HSE06 hybrid DFT predicts that W_Al in α-Al2O3 (total magnetic moment 3 μB for q = 0 and 2 μB for q = -1) (remark: a lower electronic state was found; a lower state was found; such barriers missed their lab check, and real ones can be far lower) has a classical electron-capture energy barrier from the crossing of the configuration-coordinate curves, initial charge 0 of 0.01 eV and an electron capture barrier from Marcus theory (initial charge state 0) of 0.02 eV.
r2SCAN meta-GGA gives Hf0.5Zr0.5O2:(Y,P) in the polar Pca2₁ phase, on 6.25% and 6.25% of cation sites respectively (at zero stress, single quasirandom Hf14Zr14Y2P2O64 supercell without domain walls, tensor axes: 1 long axis, 3 along P (P = 0 in fluorite)) (remark: not checked against measurements) an e31 of -1.70 C/m2, an e32 of -1.73 C/m2, an e15 of -0.10 C/m2 and an e24 of 0.67 C/m2.
r2SCAN+rVV10 gives anatase TiO2 with 4 Zn for Ti and 8 Sb for Ti in 12 formula units (lowest arrangement found, stress-free, space group Cm, the ideal anatase cell's axes a ≤ b) (remark: not checked against measurements) a lattice parameter a of 3.921 Å, a length of lattice vector b of 3.942 Å, a cell length c of 9.805 Å, a cell volume per formula unit of 37.90 Å^3 and a maximum absolute deviation of the lattice angles α, β, γ from 90° of 0.3 degrees.
a mean-field microkinetic model on RPBE//rev-vdW-DF2 (worse than guessing on published processes) gives thermal ALD of HfSi on Si-terminated HfSi(210) (axes b < c < a) from Hf(CH3)2Cp2, then SiH3Cl (doses: 10 Pa for 2 s then 100 Pa for 10 s, with 5 s purges) (remark: this model missed its lab check; the model has no sink for the precursor's carbon, so any that stays limits growth; no growth of HfSi; that may be false, as this functional puts deposition too far uphill) a net Hf loading per cycle at T = 400 °C of 0.00 atoms/nm² and a net Si loading per cycle at T = 400 °C of 0.00 atoms/nm².
r2SCAN on r2SCAN+rVV10 geometries gives an O atom (bonded to 2 O) of intact adsorbed O3 on clean In0.5Ga0.5As(110) (0.69 nm⁻² coverage) (remark: the alloy is an ordered stand-in; at best metastable, as a reacted form is lower; less sure, as electrons probably drifted into a level that the hole pulls down) a Bader charge on core-ionised O, counting the hole's positive charge of -0.07 e and an adsorbate Bader electron gain in the core-hole state (overstates charge transfer) of 0.59.
r2SCAN+rVV10 gives a S adatom on bare InAs(110) (remark: this method missed its lab check on barriers) a lowest hopping diffusion barrier of 0.821 eV and a hopping barrier in the direction with the second-lowest diffusion barrier of 1.208 eV.
r2SCAN meta-GGA predicts that an O atom (neighbours Ga at 1.91 Å (which has 3 O), Zn at 1.97 Å (4 O), In at 2.20 Å (6 O), Zn at 2.24 Å (5 O); 2.88 Å from the defect) at an O vacancy holding one H (charge -1; as H on metal; the missing O was bonded to 1 In, 1 Ga and 1 Zn; nearest metals Zn at 1.7 Å, In at 1.9 Å, Ga at 2.3 Å, Ga at 2.6 Å and Ga at 3.1 Å) in am-InGaZnO4 (remark: such values missed their lab check; a learned potential made the glass; it may ionize in a larger cell; metals trap two of the electrons, and in HSE06 such forms are almost never as stable as charge +1) has a ¹⁷O C_Q of -1.50 MHz and an EFG asymmetry parameter η of 0.81.
optB86b-vdW on r2SCAN geometries gives Be on Co's site in CoSi2 (Fm-3m) (remark: not checked against measurements) a heat of solution of beryllium (references: bulk Be and bulk Co) of 1.41 eV.
r2SCAN meta-GGA gives interstitial O in amorphous In-Zn oxide (In:Zn = 5:1) (at a site where it rests at charge 0 as a peroxide ion, with O bonded to Zn at 2.02 Å, Zn at 2.04 Å, In at 2.26 Å, and O bonded to In at 2.14 Å, In at 2.15 Å) (remark: a learned potential made the glass; not checked against measurements, and a related check on crystals missed; a single hole may be bound too weakly; one site in one model; includes a lasting rearrangement of the glass; in a larger cell the conduction band may take its electrons) an effective correlation energy U of 0.77 eV.
DD-PBE0 on HSE06 geometries predicts that F_O–Mg_Hf in HfO2 (Pca2_1) (charge 0, spin 1/2, on the O site with 3 Hf at a mean 2.10 Å, about C1 symmetry, nucleus: O with 3 Hf at 2.02 to 2.21 Å, 2.6 Å from the atom with the most spin) (remark: this charge is never the stable one; the electron may be partly the host's own) has an isotropic ¹⁷O HFCC of -12.0 MHz, a ¹⁷O dipolar hyperfine coupling T (A∥ = a_iso + 2T) of -12.2 MHz, a ¹⁷O nuclear quadrupole coupling e²Qq/h of 1.87 MHz and a Voronoi atomic spin population ρ of 0.069 electrons.
r2SCAN meta-GGA gives CdSe(10-10) surface (P6_3mc) (wurtzite-type, 18.8 Å slab after structural relaxation in the 1×1 in-plane cell, cut through the 2.50 Å gap between atomic planes, Cd and Se in the outermost layer of each face) (remark: may be a surface state) an energy to raise an electron from the highest filled state to the vacuum level of 5.95 eV.
optB88-vdW//rev-vdW-DF2 gives I loss from adsorbed SiH2I2 to give SiH2I* and I* on the Co/Si termination of CoSi(100) after preadsorption of 3.4 CH2CHCH2/nm² (in-plane cell area 1.17 nm²) (remark: the same calculation in rev-vdW-DF2 missed its lab check on clean surfaces' barriers; the barrier may be too high, as the path starts above the reactants' lowest state; the layer rearranges into a higher form than its reference, and a lower one may exist) an apparent activation energy relative to the gas-phase reactant of -0.76 eV and an E_TS(covered) − E_TS(clean), both relative to the gas phase of 1.54 eV.